DFT results

Compound, Space group, System, Theory, Remark, Result, experiment
tetragonal SnO2, P4_2/nmc, -, vdW-DF-cx, doubtful: the cell is unstable against strain in DFT, polycrystalline shear modulus in the Voigt-Reuss-Hill approximation 35.51 GPa; polycrystalline Young's modulus (Hill) 99.82 GPa; second-order elastic constant C11 271.2 GPa; second-order elastic constant C12 239.6 GPa; second-order elastic constant C13 89.22 GPa; second-order elastic constant C33 250.0 GPa, "SnO2 (P42/mnm): Young's modulus = 263 GPa (298 K); SnO2 (rutile, P42/mnm): shear modulus = 101.8 GPa"
hexagonal ordered W0.5Mo0.5S2, P-6m2, -, r2SCAN+rVV10, -, mean atomic volume 18 Å³ per atom, -
monoclinic ordered Ba0.5Sr0.5Sb2O6, P2/m, -, PBE, doubtful, directionally averaged hole effective mass (harmonic mean) 5.023 m_0, -
MgZnO2, Cm, at 12 GPa, LDA, -, average electron effective mass 0.28 m_0, -
rhombohedral FeNiO3, R-3, -, r2SCAN, -, net magnetization 0.4 Bohr magnetons per atom, -
tetragonal ordered Ba0.5Sr0.5ZrO3, P4/mmm, +2.4% uniaxial deformation along [001], PBEsol, -, energy difference ΔE with respect to the unstrained lattice 6.949 meV atom⁻¹; uniaxial stress (tension positive) 6.419 GPa, -
YbMg2Bi2, P-3m1, +2.4% biaxial strain in the (0001) plane, PBE, without LO-TO splitting, highest Γ-point phonon frequency 211 1/cm, -
orthorhombic AlNbTe4, I222, shear strain of +2.25% between the [010] and [001] directions, LDA, -, calculated E_gap 0.4 eV, -